Calculated properties

compound & case & method & remark & result \\
\hline
bare (-111) surface of monoclinic ZrO2 & F atom (in C4F4; bonded to C, and to Zr of the surface) of reacted hexafluorobutadiene (split into C4F4 (on O and Zr) and 2 × F (on Zr)), surface coverage 0.75 nm⁻² & r²SCAN ΔSCF on r²SCAN+rVV10 geometries & not checked against measurements; other products may be lower & F 1s BE relative to that of F bound to C in C4F6 vapor (1.31 Å from the adjacent heavy atom) -3.20 eV; initial-state part of the F 1s shift (relative to F bonded to C in gaseous C4F6, 1.31 Å from its heavy neighbour) -1.09 eV; final-state (screening) part of the F 1s shift (relative to F bonded to C in gaseous C4F6, 1.31 Å from its heavy neighbour) -2.11 eV \\
clean AlN(10-10) & F atom (bonded to Al of the surface; F-surface Al 1.69 Å; one of 2 alike) of reacted SF6 (split into F3S (on N) and 3 × F (on Al)), surface coverage 1.08 nm⁻² & HSE06 ΔSCF on r²SCAN+rVV10 geometries & not checked against measurements; other products may be lower & ΔEB(F 1s) relative to S-bonded F in SF6 gas -5.25 eV \\
OH-terminated 4H-SiC(0001) (one OH per surface Si atom) & F atom (bonded to B; accepting an H bond from O; one of 2 alike) of intact adsorbed BF3, surface coverage 1.02 nm⁻² & PBEsol ΔSCF on r²SCAN+rVV10 geometries & not checked against measurements; an idealized termination & ΔEB(F 1s) relative to B-bonded F in BF3 gas -3.65 eV \\
bare amorphous InGaZnO4 & F atom (in a molecule with no bond to the surface; bonded to Cl; 0.4 Å above the adsorbate-free surface's top heavy atom) of intact adsorbed ClF3, coverage 0.86 per nm² & PBEsol ΔSCF on r²SCAN+rVV10 geometries & not checked against measurements; one small patch, and a learned potential made the glass; partly dissociated, with a bond stretched by over 18%; at best metastable, as a reacted form is lower; less sure, as electrons probably drifted into a level that the hole pulls down & F 1s BE relative to that of F bound to Cl in ClF3 vapor (1.71 Å from the adjacent heavy atom) -1.10 eV \\
dried a-SiO2 with strained, exposed Si atoms and 1.4 free OH groups per nm² & F atom (in CF2; bonded to C; one of 2 alike) of reacted CF2 (inserted into a surface Si-O bond), surface coverage 0.69 nm⁻² & HSE06 ΔSCF on r²SCAN+rVV10 geometries & not checked against measurements; one small patch, and a learned potential made the glass; the surface is metastable, as it has a lower form; other products may be lower & ΔEB(F 1s) relative to C-bonded F in CF2 gas -2.63 eV \\
dimerized (100) surface of Si0.5Ge0.5 with (2×1) periodicity and one hydrogen atom adsorbed on each dimer atom & F atom (bonded to Si of the surface) of reacted NF3 (split into F2N (on Ge) and F (on Si)), surface coverage 0.82 nm⁻² & PBEsol ΔSCF on r²SCAN+rVV10 geometries & not checked against measurements; one random arrangement of the alloy; other products may be lower & ΔEB(F 1s) relative to N-bonded F in NF3 gas -4.54 eV \\
Ir(111), with a quarter layer of O in fcc hollows (2×2) & F atom (in C2F3O2; bonded to C; one of 3 alike) of reacted CF3COOH (split into C2F3O2 (on Ir) and H (on O)), coverage 0.98 per nm² & RPBE ΔSCF on r²SCAN+rVV10 geometries & not checked against measurements; other products may be lower & F 1s XPS chemical shift referenced to F bonded to C in the free CF3COOH molecule after addition of the adsorbate-free surface's work function -1.35 eV \\
amorphous Si3N4 with areal densities of 4.3 × 10¹⁴ NH2/cm² and 4.3 × 10¹⁴ NH/cm² & F atom (bonded to Hf; accepting an H bond from N; F-Hf 1.98 Å; one of 3 alike) of intact adsorbed HfF4, surface coverage 0.86 nm⁻² & PBEsol ΔSCF on r²SCAN+rVV10 geometries & not checked against measurements; one small patch, and a learned potential made the glass; the surface is metastable, as it has a lower form & ΔEB(F 1s) relative to Hf-bonded F in HfF4 gas -4.22 eV \\
rock-salt magnesia & V_Mg-F_O, charge -1, atom: F with 5 Mg at 2.06 to 2.18 Å, part of the defect & r²SCAN ΔSCF & such values missed their lab check, which had only other elements & F 1s core-level shift with respect to F_O in the +1 charge state -1.26 eV; initial-state F 1s binding-energy shift with respect to the F_O defect with charge +1 -1.39 eV; final-state component of the F 1s CLS (vs. F_O with q = +1) 0.13 eV \\
anatase (titania) & H_i-F_O, charge +2, atom: F with 3 Ti at 2.07 to 2.22 Å and 2 O at 2.48 Å, part of the defect & HSE06 ΔSCF on r²SCAN geometries & such values missed their lab check, which had only other elements & F 1s core-level shift with respect to F_O in the +1 charge state 0.02 eV \\
clean W(110) & F atom (bonded to 2 W of the surface) of reacted ClF3 (split into Cl (on W) and 3 × F (on W)), surface coverage 0.88 nm⁻² & r²SCAN ΔSCF on r²SCAN+rVV10 geometries & not checked against measurements; other products may be lower & shift in fluorine 1s binding energy, referred to the vacuum level by adding the adsorbate-free surface's work function, from the average for nonequivalent Cl-bonded F atoms in ClF3 vapor -3.78 eV; initial-state part of the F 1s shift (relative to F bonded to Cl in gaseous ClF3, the mean over its unlike such atoms, after adding the adsorbate-free surface's work function) -0.64 eV; final-state (screening) part of the F 1s shift (relative to F bonded to Cl in gaseous ClF3, the mean over its unlike such atoms, after adding the adsorbate-free surface's work function) -3.14 eV \\
clean Ru(0001) & F atom (bonded to Mo) of intact adsorbed MoF6, surface coverage 0.99 nm⁻² & PBEsol ΔSCF on r²SCAN+rVV10 geometries & not checked against measurements; at best metastable, as a reacted form is lower & F 1s XPS chemical shift referenced to F bonded to Mo in the free MoF6 molecule after addition of the adsorbate-free surface's work function -4.94 eV \\
(111) surface of TiN with a full oxygen overlayer where the next nitrogen layer would lie and hydrogen on every third oxygen atom & F atom (bonded to Hf) of intact adsorbed HfF4, surface coverage 1.08 nm⁻² & RPBE ΔSCF on r²SCAN+rVV10 geometries & not checked against measurements; an idealized termination; the hole is probably overscreened in this small cell; a charge-transfer final state, so the main line may lie higher & F 1s XPS chemical shift referenced to F bonded to Hf in the free HfF4 molecule after addition of the adsorbate-free surface's work function -3.80 eV \\
bare Co(0001) & F atom (bonded to 3 Co of the surface; one of 2 alike) of reacted SF6 (split into F4S (on Co) and 2 × F (on Co)), coverage 1.19 per nm² & PBEsol ΔSCF on r²SCAN+rVV10 geometries & not checked against measurements; other products may be lower & F 1s XPS chemical shift referenced to F bonded to S in the free SF6 molecule after addition of the adsorbate-free surface's work function -5.82 eV \\
rutile germanium oxide & F_O-As_Ge, charge 0, atom: F with 2 Ge at 1.90 to 1.94 Å, 1 As at 2.31 Å and 2 O at 2.44 to 2.45 Å, part of the defect & r²SCAN ΔSCF & such values missed their lab check, which had only other elements & F 1s core-level shift with respect to F_O in the +1 charge state -1.09 eV; initial-state F 1s binding-energy shift with respect to the F_O defect with charge +1 -1.14 eV; final-state component of the F 1s CLS (vs. F_O with q = +1) 0.05 eV \\
hydroxylated monoclinic HfO2(-111) surface (2.3 terminal OH/nm², 2.3 bridging OH/nm²) & F atom (in CHF; bonded to C) of reacted CF2 (split into CHF (with H from the slab, on O) and F (on Hf)), surface coverage 0.76 nm⁻² & r²SCAN ΔSCF on r²SCAN+rVV10 geometries & not checked against measurements; other products may be lower; less sure, as electrons probably drifted into a level that the hole pulls down & ΔEB(F 1s) relative to C-bonded F in CF2 gas -1.81 eV; final-state contribution to the F 1s core-level shift relative to F bonded to C in gas-phase CF2 -1.73 eV \\